DFT results

At the ωB97M-V//ωB97X-D3(BJ) level, gas-phase ligand exchange between Ti(CH₃)Cl₃ and AlH₃ to form TiHCl₃ and AlH₂(CH₃) shows a Eckart tunneling factor at the highest transition state (100 °C) of 1, a Eckart tunneling factor at the highest transition state (200 °C) of 1, a Eckart tunneling factor at the highest transition state (300 °C) of 1 and a Eckart tunneling factor at the highest transition state (400 °C) of 1.

At the ωB97M-V//ωB97X-D3(BJ) level, the gas-phase proton-transfer reaction Ir(CH₂CHCH₂)(CO)₃ + HCOOH → Ir(HCOO)(CO)₃ + CH₃CHCH₂ shows a Eckart tunneling factor at the highest transition state (100 °C) of 2.5, a Eckart tunneling factor at the highest transition state (200 °C) of 1.7, a Eckart tunneling factor at the highest transition state (300 °C) of 1.4 and a Eckart tunneling factor at the highest transition state (400 °C) of 1.3.

At the ωB97M-V//ωB97X-D3(BJ) level, the gas-phase oxidative addition Ru(C2H5)Cp(CO) + CH4 → RuH(C2H5)(CH3)Cp(CO) shows a Eckart tunneling factor at the highest transition state (100 °C) of 1.3, a Eckart tunneling factor at the highest transition state (200 °C) of 1.2, a Eckart tunneling factor at the highest transition state (300 °C) of 1.1 and a Eckart tunneling factor at the highest transition state (400 °C) of 1.1.

According to ωB97M-V//ωB97X-D3(BJ), the gas-phase reaction of RuOF₄ with SiH₃N(CH₃)₂ to give RuO(N(CH₃)₂)F₃ and SiH₃F has a Eckart tunneling factor at the highest transition state (100 °C) of 1, a Eckart tunneling factor at the highest transition state (200 °C) of 1, a Eckart tunneling factor at the highest transition state (300 °C) of 1 and a Eckart tunneling factor at the highest transition state (400 °C) of 1.

At the ωB97M-V//ωB97X-D3(BJ) level, the gas-phase ligand exchange MoH2Cp2 + SiH3N(CH3)2 → MoH(N(CH3)2)Cp2 + SiH4 shows a Eckart tunneling factor at the highest transition state (100 °C) of 1.2, a Eckart tunneling factor at the highest transition state (200 °C) of 1.1, a Eckart tunneling factor at the highest transition state (300 °C) of 1.1 and a Eckart tunneling factor at the highest transition state (400 °C) of 1.1.

According to ωB97M-V//ωB97X-D3(BJ), the gas-phase oxidative addition of HCl to Ni(PF₃)₃ to form NiHCl(PF₃)₃ has a Eckart tunneling factor at the highest transition state (100 °C) of 1.3, a Eckart tunneling factor at the highest transition state (200 °C) of 1.2, a Eckart tunneling factor at the highest transition state (300 °C) of 1.1 and a Eckart tunneling factor at the highest transition state (400 °C) of 1.1.

According to ωB97M-V//ωB97X-D3(BJ), the gas-phase abstraction Mo(PhEt)2 + H → Mo(cyclo[C(CH2CH2)CHCHCHCHCH])(PhEt) + H2 (PhEt: ethylbenzene) has a Eckart tunneling factor at the highest transition state (100 °C) of 3.7, a Eckart tunneling factor at the highest transition state (200 °C) of 2.2, a Eckart tunneling factor at the highest transition state (300 °C) of 1.7 and a Eckart tunneling factor at the highest transition state (400 °C) of 1.5.

At the ωB97M-V//ωB97X-D3(BJ) level, gas-phase ligand exchange between AlF₃ and SiH₂Cl₂ to form AlClF₂ and SiH₂ClF shows a Eckart tunneling factor at the highest transition state (100 °C) of 1, a Eckart tunneling factor at the highest transition state (200 °C) of 1, a Eckart tunneling factor at the highest transition state (300 °C) of 1 and a Eckart tunneling factor at the highest transition state (400 °C) of 1.

According to ωB97M-V//ωB97X-D3(BJ), the homogeneous gas reaction SiH₂Cl₂ + SiCl₂ → SiH₂ClSiCl₃ (bond insertion) has a Eckart tunneling factor at the highest transition state (100 °C) of 1, a Eckart tunneling factor at the highest transition state (200 °C) of 1, a Eckart tunneling factor at the highest transition state (300 °C) of 1 and a Eckart tunneling factor at the highest transition state (400 °C) of 1.

At the ωB97M-V//ωB97X-D3(BJ) level, the gas-phase reaction Hf(CH3O)3Cp + cyclo[NHSiH2NHSiH2] → Hf(cyclo[NSiH2NHSiH2])(CH3O)3 + CpH (second reactant: a molecular model of a silazane ring of two Si; surface modeled: silicon nitride) shows a Eckart tunneling factor at the highest transition state (100 °C) of 1.8, a Eckart tunneling factor at the highest transition state (200 °C) of 1.4, a Eckart tunneling factor at the highest transition state (300 °C) of 1.3 and a Eckart tunneling factor at the highest transition state (400 °C) of 1.2.

According to ωB97M-V//ωB97X-D3(BJ), the gas-phase reaction SiCl3(CH2CH2CH3) + SiF(OSiH3)3 → SiFCl2(CH2CH2CH3) + SiCl(OSiH3)3 (second reactant: a molecular model of a fluoride; surface modeled: silica) has a Eckart tunneling factor at the highest transition state (100 °C) of 1, a Eckart tunneling factor at the highest transition state (200 °C) of 1, a Eckart tunneling factor at the highest transition state (300 °C) of 1 and a Eckart tunneling factor at the highest transition state (400 °C) of 1.

According to ωB97M-V//ωB97X-D3(BJ), the gas-phase reaction Al(CH3)3 + Si(OH)(OSiH3)3 → Al(OSi(OSiH3)3)(CH3)2 + CH4 (second reactant: a molecular model of a lone silanol; surface modeled: silica) has a Eckart tunneling factor at the highest transition state (100 °C) of 1, a Eckart tunneling factor at the highest transition state (200 °C) of 1, a Eckart tunneling factor at the highest transition state (300 °C) of 1 and a Eckart tunneling factor at the highest transition state (400 °C) of 1.

According to ωB97M-V//ωB97X-D3(BJ), the gas-phase protolysis MoCp(CO)2(NO) + HI → MoI(CO)2(NO) + CpH has a Eckart tunneling factor at the highest transition state (100 °C) of 1.1, a Eckart tunneling factor at the highest transition state (200 °C) of 1.1, a Eckart tunneling factor at the highest transition state (300 °C) of 1 and a Eckart tunneling factor at the highest transition state (400 °C) of 1.

According to ωB97M-V//ωB97X-D3(BJ), gas-phase ligand exchange between NbF₅ and Al(CH₃)₃ to form Nb(CH₃)F₄ and Al(CH₃)₂F has a Eckart tunneling factor at the highest transition state (100 °C) of 1, a Eckart tunneling factor at the highest transition state (200 °C) of 1, a Eckart tunneling factor at the highest transition state (300 °C) of 1 and a Eckart tunneling factor at the highest transition state (400 °C) of 1.

At the ωB97M-V//ωB97X-D3(BJ) level, the gas-phase reaction Al(CH3)3 + SiH3OH → Al(OSiH3)(CH3)2 + CH4 (second reactant: a molecular model of a lone silanol, in its smallest model; surface modeled: silica) shows a Eckart tunneling factor at the highest transition state (100 °C) of 1, a Eckart tunneling factor at the highest transition state (200 °C) of 1, a Eckart tunneling factor at the highest transition state (300 °C) of 1 and a Eckart tunneling factor at the highest transition state (400 °C) of 1.

According to ωB97M-V//ωB97X-D3(BJ), the gas-phase reaction HfI4 + SiH(OSiH3)3 → Hf(Si(OSiH3)3)I3 + HI (second reactant: a molecular model of a hydride; surface modeled: silica) (remark: another of the model's groups binds in the highest saddle, which may lie too low) has a Eckart tunneling factor at the highest transition state (100 °C) of 1, a Eckart tunneling factor at the highest transition state (200 °C) of 1, a Eckart tunneling factor at the highest transition state (300 °C) of 1 and a Eckart tunneling factor at the highest transition state (400 °C) of 1.

According to ωB97M-V//ωB97X-D3(BJ), gas-phase ligand exchange between IrF₆ and BCl₃ to form IrClF₅ and BCl₂F has a Eckart tunneling factor at the highest transition state (100 °C) of 1, a Eckart tunneling factor at the highest transition state (200 °C) of 1, a Eckart tunneling factor at the highest transition state (300 °C) of 1 and a Eckart tunneling factor at the highest transition state (400 °C) of 1.

At the ωB97M-V//ωB97X-D3(BJ) level, gas-phase ligand exchange between MoO₂Br₂ and SiCl₄ to form MoO₂BrCl and SiBrCl₃ shows a Eckart tunneling factor at the highest transition state (100 °C) of 1, a Eckart tunneling factor at the highest transition state (200 °C) of 1, a Eckart tunneling factor at the highest transition state (300 °C) of 1 and a Eckart tunneling factor at the highest transition state (400 °C) of 1.

According to ωB97M-V//ωB97X-D3(BJ), the gas-phase reaction MoO2Br2 + SiH3NHSiH3 → MoO(N(SiH3)2)(OH)Br2 (second reactant: a molecular model of an imide bridge; surface modeled: silicon nitride) has a Eckart tunneling factor at the highest transition state (100 °C) of 3.4, a Eckart tunneling factor at the highest transition state (200 °C) of 2, a Eckart tunneling factor at the highest transition state (300 °C) of 1.6 and a Eckart tunneling factor at the highest transition state (400 °C) of 1.4.

At the ωB97M-V//ωB97X-D3(BJ) level, the gas-phase reaction HfI4 + cyclo[NHSiH2NHSiH2] → Hf(NHSiH2NHSiH2I)I3 (second reactant: a molecular model of a silazane ring of two Si; surface modeled: silicon nitride) shows a Eckart tunneling factor at the highest transition state (100 °C) of 1, a Eckart tunneling factor at the highest transition state (200 °C) of 1, a Eckart tunneling factor at the highest transition state (300 °C) of 1 and a Eckart tunneling factor at the highest transition state (400 °C) of 1.

At the ωB97M-V//ωB97X-D3(BJ) level, the gas-phase oxidative addition RhCl(CO)2 + SiH4 → RhH(SiH3)Cl(CO)2 shows a Eckart tunneling factor at the highest transition state (100 °C) of 1, a Eckart tunneling factor at the highest transition state (200 °C) of 1, a Eckart tunneling factor at the highest transition state (300 °C) of 1 and a Eckart tunneling factor at the highest transition state (400 °C) of 1.

According to ωB97M-V//ωB97X-D3(BJ), the gas-phase reaction Al(CH3)3 + cyclo[CH2SiH2CH2SiH2] → Al(CH2SiH2CH2SiH2CH3)(CH3)2 (second reactant: a molecular model of a carbosilane ring of two Si; surface modeled: a low-k organosilicate) has a Eckart tunneling factor at the highest transition state (100 °C) of 1.1, a Eckart tunneling factor at the highest transition state (200 °C) of 1, a Eckart tunneling factor at the highest transition state (300 °C) of 1 and a Eckart tunneling factor at the highest transition state (400 °C) of 1.

At the ωB97M-V//ωB97X-D3(BJ) level, gas-phase ligand exchange between Al(C₂H₅)₃ and SiH₂Cl₂ to form Al(C₂H₅)₂Cl and SiH₂ClCH₂CH₃ shows a Eckart tunneling factor at the highest transition state (100 °C) of 1, a Eckart tunneling factor at the highest transition state (200 °C) of 1, a Eckart tunneling factor at the highest transition state (300 °C) of 1 and a Eckart tunneling factor at the highest transition state (400 °C) of 1.

At the ωB97M-V//ωB97X-D3(BJ) level, the gas-phase proton-transfer reaction WOCl₄ + HI → WOCl₃I + HCl shows a Eckart tunneling factor at the highest transition state (100 °C) of 1.1, a Eckart tunneling factor at the highest transition state (200 °C) of 1.1, a Eckart tunneling factor at the highest transition state (300 °C) of 1.1 and a Eckart tunneling factor at the highest transition state (400 °C) of 1.

At the ωB97M-V//ωB97X-D3(BJ) level, the gas-phase reaction SiCl(CH3)3 + Si(NH2)(OSiH3)3 → Si(CH3)3(NH2) + SiCl(OSiH3)3 (second reactant: a molecular model of an amino group on oxide; surface modeled: silicon oxynitride) shows a Eckart tunneling factor at the highest transition state (100 °C) of 1, a Eckart tunneling factor at the highest transition state (200 °C) of 1, a Eckart tunneling factor at the highest transition state (300 °C) of 1 and a Eckart tunneling factor at the highest transition state (400 °C) of 1.

According to ωB97M-V//ωB97X-D3(BJ), the gas-phase reaction MoCl5 + Si(OH)(NH2)3 → Mo(OSi(NH2)3)Cl4 + HCl (second reactant: a molecular model of a silanol on nitride; surface modeled: silicon nitride) has a Eckart tunneling factor at the highest transition state (100 °C) of 1, a Eckart tunneling factor at the highest transition state (200 °C) of 1, a Eckart tunneling factor at the highest transition state (300 °C) of 1 and a Eckart tunneling factor at the highest transition state (400 °C) of 1.

According to ωB97M-V//ωB97X-D3(BJ), the reaction of Ti(CH₃)Cl₃ with Si₂H₆ to form Ti(SiH₃)(CH₃)Cl₂ and SiH₃Cl in the gas phase has a Eckart tunneling factor at the highest transition state (100 °C) of 1.1, a Eckart tunneling factor at the highest transition state (200 °C) of 1, a Eckart tunneling factor at the highest transition state (300 °C) of 1 and a Eckart tunneling factor at the highest transition state (400 °C) of 1.

According to ωB97M-V//ωB97X-D3(BJ), the gas-phase proton-transfer reaction SiHCl₃ + HN(CH₃)₂ → SiCl₃N(CH₃)₂ + H₂ has a Eckart tunneling factor at the highest transition state (100 °C) of 6.6, a Eckart tunneling factor at the highest transition state (200 °C) of 2.8, a Eckart tunneling factor at the highest transition state (300 °C) of 1.9 and a Eckart tunneling factor at the highest transition state (400 °C) of 1.6.

At the ωB97M-V//ωB97X-D3(BJ) level, the gas-phase reaction SiCl(CH3)3 + SiH(OSiH3)3 → SiH(CH3)3 + SiCl(OSiH3)3 (second reactant: a molecular model of a hydride; surface modeled: silica) shows a Eckart tunneling factor at the highest transition state (100 °C) of 1, a Eckart tunneling factor at the highest transition state (200 °C) of 1, a Eckart tunneling factor at the highest transition state (300 °C) of 1 and a Eckart tunneling factor at the highest transition state (400 °C) of 1.

At the ωB97M-V//ωB97X-D3(BJ) level, the gas-phase oxidative addition of NH₃ to PtCl₂(CO) to form PtH(NH₂)Cl₂(CO) shows a Eckart tunneling factor at the highest transition state (100 °C) of 1.5, a Eckart tunneling factor at the highest transition state (200 °C) of 1.3, a Eckart tunneling factor at the highest transition state (300 °C) of 1.2 and a Eckart tunneling factor at the highest transition state (400 °C) of 1.1.

At the ωB97M-V//ωB97X-D3(BJ) level, gas-phase abstraction from IrH(CO)₄ by atomic hydrogen to form Ir(CO)₄ and H₂ shows a Eckart tunneling factor at the highest transition state (100 °C) of 1.2, a Eckart tunneling factor at the highest transition state (200 °C) of 1.1, a Eckart tunneling factor at the highest transition state (300 °C) of 1.1 and a Eckart tunneling factor at the highest transition state (400 °C) of 1.

According to ωB97M-V//ωB97X-D3(BJ), the gas-phase reaction Al(CH3CH(CH3)O)(CH3)2 + Si(OH)(CH3)(OSiH3)2 → Al(OSi(CH3)(OSiH3)2)(CH3CH(CH3)O)(CH3) + CH4 (second reactant: a molecular model of a silanol beside a methyl; surface modeled: a low-k organosilicate) has a Eckart tunneling factor at the highest transition state (100 °C) of 1, a Eckart tunneling factor at the highest transition state (200 °C) of 1, a Eckart tunneling factor at the highest transition state (300 °C) of 1 and a Eckart tunneling factor at the highest transition state (400 °C) of 1.